Calculated properties

We ran BEEF-vdW on Ba2Ag3Ga (space group Pmm2) and found that its density of states within about 0.2 eV of the Fermi level is 0.659 states/eV per atom. When SnCdPb2Te4 (space group P4mm, No. 99) ((110)-plane biaxial strain: -2.4%) is calculated with r2SCAN+SOC, the volume is 31.2 Å³ per atom. We ran r2SCAN meta-GGA on InGa2AlSb4 (space group Amm2) (-1% biaxial strain in the (100) plane) and found that its energy relative to the unstrained cell is 2.092 meV/atom and its mean in-plane stress, positive in tension is -1.107 GPa. When TiVCN (space group P4/nmm, No. 129) is calculated with r2SCAN meta-GGA, the phonon-limited resistivity at 300 K is 58.4 μΩ cm. We ran HSE06 hybrid DFT on Pb2ZnBeP2As2 (space group P1, No. 1) and found that its density is 6.181 g/cm³, its mean distance to the nearest neighbour is 2.344 Å, its lattice constant a is 5.707 Å, its lattice constant b is 5.709 Å, its lattice constant c is 7.035 Å and its mean distance from the Pb site to its 4 nearest neighbours is 2.654 Å. We ran DFT-LDA on NiLiH3 (space group Pm-3m, No. 221) and found that its volume is 6.4 Å³ per atom. We ran r2SCAN meta-GGA on AlAgGeSe3S (space group P1, No. 1) and found that its mean electronic relative permittivity is 6.623 and its long-wavelength refractive index (mean over directions) is 2.574. We ran DFT (PBEsol) on In2Sc3N5 (space group R-3m, No. 166) and found that its elastic Debye temperature is 639.1 K. We ran DFT-LDA on Ga6N2P3As (space group P3m1) (+1% biaxial strain in the (0001) plane) and found that its volume is 17.4 Å³ per atom. We ran DFT (PBEsol) on Sr3VPO8 (space group R3m) and found that its formation energy is -2.95 eV per atom. When NbRbK2O4 (space group I-4, No. 82) is calculated with DFT (PBEsol), the shear modulus (Hill average) is 10.21 GPa, the Young's modulus (Hill average) is 27.78 GPa, the elastic constant C11 is 42.68 GPa, the elastic constant C12 is 25.81 GPa and the elastic constant C13 is 28.92 GPa. When Mo2AlRh (space group Cmmm) is calculated with r2SCAN meta-GGA (remark: doubtful), the density of states within about 0.2 eV of the Fermi level is 0.645 states/eV per atom and the mean Fermi velocity is 4.730 10⁵ m/s.